Calculations on the gas-phase reaction GeH3(NEtMe) → GeH4 + MeN=CHMe with transition-state theory on r2SCAN-D4//PBE0-D3(BJ) (remark: not checked against measurements) yield a log10 of the high-pressure rate constant in s⁻¹ (200 °C) of -18.5, a log10 of the high-pressure rate constant in s⁻¹ (300 °C) of -12.8 and a log10 of the high-pressure rate constant in s⁻¹ (400 °C) of -8.9. Calculations on the gas-phase reaction TeH(hmds) → Te + SiMe3(NHSiMe3) (hmds: bis(trimethylsilyl)amido) with transition-state theory on ωB97M(2)//PBE0-D3(BJ) (remark: not checked against measurements; the products need a change of spin) yield a log10 of the high-pressure rate constant in s⁻¹ (200 °C) of -2.6, a log10 of the high-pressure rate constant in s⁻¹ (300 °C) of 0.2 and a log10 of the high-pressure rate constant in s⁻¹ (400 °C) of 2.1. Calculations on the gas-phase reaction HfCl3(NHiPr) → HfCl3(NH2) + propene with transition-state theory on ωB97M-V//PBE0-D3(BJ) (remark: not checked against measurements) yield a log10 of the high-pressure rate constant in s⁻¹ (200 °C) of -18.4, a log10 of the high-pressure rate constant in s⁻¹ (300 °C) of -12.7 and a log10 of the high-pressure rate constant in s⁻¹ (400 °C) of -8.6. Calculations on the gas-phase reaction SnMe3(iPr) → SnHMe3 + propene with transition-state theory on r2SCAN-D4//PBE0-D3(BJ) (remark: not checked against measurements) yield a log10 of the high-pressure rate constant in s⁻¹ (200 °C) of -20.6, a log10 of the high-pressure rate constant in s⁻¹ (300 °C) of -14.6 and a log10 of the high-pressure rate constant in s⁻¹ (400 °C) of -10.4. With transition-state theory on ωB97M(2)//PBE0-D3(BJ), we obtain for the gas-phase reaction Ta(NtBu)Et3 → Ta(NtBu)HEt2 + C2H4 (remark: not checked against measurements; the saddle lies below the separated products) a log10 of the high-pressure rate constant in s⁻¹ (200 °C) of -0.5, a log10 of the high-pressure rate constant in s⁻¹ (300 °C) of 1.8 and a log10 of the high-pressure rate constant in s⁻¹ (400 °C) of 3.5. Calculations on the gas-phase reaction Ti(iPr)Cl3 → TiHCl3 + propene with transition-state theory on PBE0-D3(BJ) (remark: not checked against measurements; the saddle lies below the separated products) yield a log10 of the high-pressure rate constant in s⁻¹ (200 °C) of -2.6, a log10 of the high-pressure rate constant in s⁻¹ (300 °C) of 0.1 and a log10 of the high-pressure rate constant in s⁻¹ (400 °C) of 2.0. With transition-state theory on PBE0-D3(BJ), we obtain for the gas-phase reaction W(OMe)6 → WH(OMe)5 + HCHO (remark: not checked against measurements) a log10 of the high-pressure rate constant in s⁻¹ (200 °C) of -12.4, a log10 of the high-pressure rate constant in s⁻¹ (300 °C) of -7.9 and a log10 of the high-pressure rate constant in s⁻¹ (400 °C) of -4.7. Calculations on the gas-phase reaction GeMe3(nPr) → GeHMe3 + propene with transition-state theory on r2SCAN-D4//PBE0-D3(BJ) (remark: not checked against measurements) yield a log10 of the high-pressure rate constant in s⁻¹ (200 °C) of -26.0, a log10 of the high-pressure rate constant in s⁻¹ (300 °C) of -19.0 and a log10 of the high-pressure rate constant in s⁻¹ (400 °C) of -14.2.